When the (Zr_La + V_O) complex in hexagonal La2O3 (charge -2, spin 3/2, on the O site with 4 La at a mean 2.39 Å, about C3v symmetry, nucleus: O with 4 La at 2.34 to 2.49 Å, 5.9 Å from the atom with the most spin) is calculated with HSE, the ¹⁷O isotropic hyperfine coupling constant is -2.23 MHz, the anisotropic ¹⁷O hyperfine coupling constant b (A∥ = a + 2b) is -0.23 MHz, the ¹⁷O NQCC is -0.67 MHz, the quadrupole asymmetry parameter is 0.00, the net spin within the atom's Voronoi cell is 0.006 electrons and the net s-electron spin within the atom's projector augmented-wave sphere is 0.001 electrons.
When the (Ga_Hf + W_Hf) complex in ordered Hf0.5Zr0.5O2 (space group Pc) (polar orthorhombic phase, Hf and Zr in alternate (001) planes, charge -2, spin 3/2, about C1 symmetry, nucleus: O with 1 Ga at 1.93 Å, 1 W at 2.10 Å and 1 Zr at 2.13 Å, 2.1 Å from the atom with the most spin) is calculated with PBEsol on HSE06 geometries, the ¹⁷O isotropic hyperfine coupling constant is 0.18 MHz, the anisotropic ¹⁷O hyperfine coupling constant b (A∥ = a + 2b) is 2.00 MHz, the ¹⁷O NQCC is 3.75 MHz and the net spin within the atom's Voronoi cell is 0.111 electrons.
When the (Hf_Zr + La_Zr) complex in monoclinic ZrO2 (space group P21/c) (charge 0, spin 1/2, about C1 symmetry, nucleus: O with 3 Zr at 2.06 to 2.16 Å, 4.96 Å from the atom with the most spin) is calculated with r2SCAN on HSE06 geometries (remark: a lower, rearranged state exists; in a test radical the isotropic part was over 25% off the all-electron value), the ¹⁷O isotropic hyperfine coupling constant is -3.04 MHz and the anisotropic ¹⁷O hyperfine coupling constant b (A∥ = a + 2b) is -3.16 MHz.
When the (Nb_Hf + V_O) complex in monoclinic HfO2 (charge -1, spin 1, on the O site with 4 Hf at a mean 2.20 Å, about C1 symmetry, nucleus: O with 2 Hf at 2.00 to 2.07 Å and 1 Nb at 2.14 Å, 2.14 Å from the atom with the most spin) is calculated with PBEsol on HSE06 geometries, the ¹⁷O isotropic hyperfine coupling constant is 3.04 MHz, the anisotropic ¹⁷O hyperfine coupling constant b (A∥ = a + 2b) is -1.83 MHz, the ¹⁷O NQCC is -1.35 MHz and the net spin within the atom's Voronoi cell is 0.077 electrons.
When the (Mg_Al + Y_Al) complex in α-Al2O3 (space group R-3c) (charge 0, spin 1/2, about C1 symmetry, nucleus: O with 2 Al at 1.85 to 1.92 Å, 1 Mg at 2.00 Å and 1 Y at 2.11 Å, 2.22 Å from the atom with the most spin) is calculated with HSE, the ¹⁷O isotropic hyperfine coupling constant is -60.9 MHz, the anisotropic ¹⁷O hyperfine coupling constant b (A∥ = a + 2b) is -48.5 MHz, the ¹⁷O NQCC is -4.79 MHz, the quadrupole asymmetry parameter is 0.88, the net spin within the atom's Voronoi cell is 0.288 electrons and the net s-electron spin within the atom's projector augmented-wave sphere is 0.009 electrons.
When Ca on Ga's site next to Cl on O's site in beta-Ga2O3 (space group C2/m) (charge +1, spin 1/2, on the O site with 3 Ga at a mean 1.91 Å and the Ga site with 6 O at a mean 2.00 Å, about C1 symmetry, nucleus: O with 2 Ga at 1.91 to 2.07 Å and 1 Ca at 2.36 Å, with the most spin) is calculated with PBEsol on HSE06 geometries, the ¹⁷O isotropic hyperfine coupling constant is -22.7 MHz, the anisotropic ¹⁷O hyperfine coupling constant b (A∥ = a + 2b) is -79.0 MHz, the ¹⁷O NQCC is -6.97 MHz and the net spin within the atom's Voronoi cell is 0.542 electrons.
When the point defect Os_Si in alpha-quartz SiO2 (space group P3221) (charge +2, spin 1, about C2 symmetry, nucleus: O with 2 Si at 1.58 to 1.62 Å, 3.95 Å from the atom with the most spin, mean of 2 alike) is calculated with PBEsol on HSE06 geometries (remark: the ground state is unsure), the ¹⁷O isotropic hyperfine coupling constant is -0.28 MHz, the anisotropic ¹⁷O hyperfine coupling constant b (A∥ = a + 2b) is -0.75 MHz, the ¹⁷O NQCC is -5.18 MHz and the net spin within the atom's Voronoi cell is 0.008 electrons.
We ran HSE on B on Mg's site next to Li on Mg's site in MgO (space group Fm-3m) (charge -1, spin 1/2, about Cs symmetry, nucleus: O with 1 B at 1.51 Å, 4 Mg at 2.07 to 2.33 Å and 1 Li at 2.13 Å, 1.51 Å from the atom with the most spin, mean of 2 alike) and found that its ¹⁷O isotropic hyperfine coupling constant is -61.5 MHz, its anisotropic ¹⁷O hyperfine coupling constant b (A∥ = a + 2b) is -7.05 MHz, its ¹⁷O NQCC is -4.58 MHz, its quadrupole asymmetry parameter is 0.21, its net spin within the atom's Voronoi cell is 0.047 electrons and its net s-electron spin within the atom's projector augmented-wave sphere is 0.006 electrons.
When the (La_Hf + H_i) complex in HfSiO4 (space group I41/amd) (charge -1, spin 1/2, about C1 symmetry, nucleus: O with 1 Si at 1.64 Å and 2 Hf at 2.12 to 2.27 Å, 2.09 Å from the atom with the most spin) is calculated with DD-PBE0 on HSE06 geometries (remark: this charge is never the stable one), the ¹⁷O isotropic hyperfine coupling constant is -28.7 MHz, the anisotropic ¹⁷O hyperfine coupling constant b (A∥ = a + 2b) is -10.5 MHz, the ¹⁷O NQCC is -2.79 MHz and the net spin within the atom's Voronoi cell is 0.057 electrons.
We ran DD-PBE0 on HSE06 geometries on Cr on Ti's site in anatase TiO2 (space group I41/amd) (charge +2, spin 1, about Cs symmetry, nucleus: O with 3 Ti at 1.92 to 1.99 Å, 4.35 Å from the atom with the most spin, mean of 2 alike) (remark: a lower, rearranged state exists; the ground state is unsure) and found that its ¹⁷O isotropic hyperfine coupling constant is -3.07 MHz, its anisotropic ¹⁷O hyperfine coupling constant b (A∥ = a + 2b) is -2.84 MHz, its ¹⁷O NQCC is -1.08 MHz and its net spin within the atom's Voronoi cell is 0.032 electrons.
We ran r2SCAN on HSE06 geometries on the (O_P + O_P) complex in ZB InP (charge +1, spin 1/2, about Cs symmetry, nucleus: O with 3 In at 2.21 Å, part of the defect, 3.05 Å from the atom with the most spin) (remark: this charge is never the stable one; in a test radical the isotropic part was over 25% off the all-electron value) and found that its ¹⁷O isotropic hyperfine coupling constant is -48.9 MHz and its anisotropic ¹⁷O hyperfine coupling constant b (A∥ = a + 2b) is -5.74 MHz.